DFT results

hydroxylated α-phase Al₂O₃(0001) at 15.3 bridging OH per nm², reaction O-H* + O-Al(OiPr)2* → (O)2Al(OiPr)* + iPrOH (later ligand exchange; following O-H* + Al(OiPr)3 → O-Al(OiPr)2* + iPrOH; the grafted Al is bonded to one O and two OH of the surface), 1.37 nm² supercell; HSE06-D3(BJ)//r2SCAN+rVV10; lowest unoccupied level of the slab (after the step, with any gaseous product gone, relative to vacuum) -0.92 eV
α-cristobalite SiO₂(101) slab with 4.9 single Si–OH groups per square nanometer of surface, reaction O-H* + Ti(C5Me5)(OMe)3 → O-Ti(OMe)3* + C5Me5H (first ligand exchange), 1.63 nm² supercell; HSE06-D3(BJ)//r2SCAN+rVV10; lowest unoccupied level of the slab (after the step, with any gaseous product gone, relative to vacuum) -2.08 eV